An In atom (neighbours O at 2.07, 2.12, 2.14, 2.19 and 2.26 Å; nearest metal Ga at 2.95 Å; 2.86 Å from the defect) at interstitial H (charge +1; as a hydroxyl; nearest metals Ga at 2.5 Å, In at 2.9 Å, In at 2.9 Å, Ga at 3.0 Å and Ga at 3.2 Å) in amorphous In-Ga oxide (In:Ga = 1:2) was studied in LAK ΔSCF on r²SCAN geometries (remark: not checked against measurements; a learned potential made the glass; the structure isn't a minimum in HSE06; without the cell's charged background, about 0.2 eV higher per unit of positive charge), where its In 3d core-level binding energy shift relative to the In average in the defect-free film equals 0.17 eV.

Within rev-vdW-DF2, the Ru(C6H6)* → Ru* + C6H6* step on aluminum/ruthenium-terminated RuAl(110) (remark: this method puts whole depositions too far uphill) is found to have a ΔrE for separately adsorbed species of 0.54 eV.

Within DFT-r2SCAN, (V_N + H) near the interface of polar-oriented Al0.25Ga0.75N with overlying Si3N4 (depth 1.4 Å in Al0.25Ga0.75N from interface 1 between metal-polar (0001) Al0.25Ga0.75N and Si3N4) (remark: one site in one model; the passivant doesn't stay bonded at the defect; its depth differs with its charge; not checked against measurements) is found to have a passivation energy referenced to molecular H2 (negative = exothermic, EF at mid-gap of Al0.25Ga0.75N) of -0.32 eV.

Within r²SCAN + Landauer transport, the Co-doped Σ3 (112)[1-10] symmetric tilt grain boundary of fcc Ir (sitting substitutionally on Ir positions, solute excess counted as 1.38 solute atoms per nm²) (remark: this method missed its lab check on pure metals' clean boundaries; what a magnetic solute adds depends strongly on the functional; may not be converged) is found to have a ΔRA relative to the clean boundary of 0.057 fΩ m², a resistance–area product (RA) of 0.632 fΩ m², a ⟨R⟩, average electron reflection probability of 55.7 % and a specific Landauer conductance (per unit area) of 0.8827 ×10¹⁵ S/m².

Within LAK on r²SCAN geometries, an O atom (bonded to 1 In and 2 Ga; 3.69 Å from the defect) at interstitial H (charge +1; as a hydroxyl; nearest metals Ga at 2.4 Å, Ga at 2.7 Å, Ga at 2.7 Å, Ga at 3.4 Å and In at 3.5 Å) in amorphous oxide with a metal composition of In:Ga:Zn = 2:3:1 (remark: such values missed their lab check; a learned potential made the glass; the sign means little, as η is near 1) is found to have a ¹⁷O NMR quadrupolar coupling parameter C_Q of -4.00 MHz.

Within r²SCAN+rVV10, the band of the Al-O stretch of OH bonded to two Al (mixed with the bend of OH bonded to two Al; 2 modes per cell) at the reacting site before the step O-H* + O-Hf(OH)3* → (O)2Hf(OH)2* + H2O (earlier: HfCl4 binds at O-H and loses Cl as HCl, then H2O replaces the grafted group's Cl with OH, releasing HCl (three times)) on hydroxylated (0001) surface of α-Al2O3 at a bridging OH coverage of 15.3 nm⁻² (supercell cross-section 1.4 nm²) (remark: such values missed their lab check in r2SCAN+rVV10; less sure, as it couples to atoms that were held) is found to have an ω_harm (intensity-weighted mean) of 701 cm-1 and an ω_harm (D in place of H) of 672 cm-1.

An I atom (in I3Ti; bonded to Ti, and to 3 Mo of the surface; one of 3 alike) of reacted TiI4 (split into I3Ti (on Mo) and I (on Mo)) on clean Mo(110) (adsorption density 0.89 nm⁻²) was studied in r²SCAN ΔSCF on r²SCAN+rVV10 geometries (remark: its lab check passed, but had no case like this; other products may be lower), where its binding energy of the I 3d5/2 photoemission line (zero at the Fermi level, calibrated using one measured line) equals 620.51 eV.

Cu_i-Sr_Hf in monoclinic hafnium oxide (space group P21/c) (most stable configuration of each charge state) was studied in DFT-HSE06 (remark: the supercell may bias an open shell's anisotropy; not checked against measurements), where its algebraically smallest eigenvalue of Pij, the elastic dipole tensor, in the 0 charge state (positive if the crystal expands) equals 18.4 eV, its second-largest principal component of the elastic dipole tensor for charge state 0 (positive if the defect expands the lattice) equals 22.9 eV and its maximum eigenvalue of the elastic dipole tensor Pij for q = 0 (positive = expansive) equals 34.9 eV.